DFT results

TaRu [P4/mmm] was studied in r²SCAN, where its unscreened plasma energy of free electrons equals 6.95 eV, its least unscreened plasma energy over polarisations equals 6.74 eV, its lowest plasmon equals 16.28 eV, its sunlight absorbed by an opaque piece equals 40 %, its daylight through a 10 nm film equals 20 % and its width of hyperbolic range equals 0.00 eV.

LaAu5Ga2Sn [P4/mmm] was studied in r²SCAN, where its electrons per atom (filled shells, Sn 5p) equals 2.9 and its band centre from the Fermi level (filled shells, Sn 5p) equals -3.67 eV.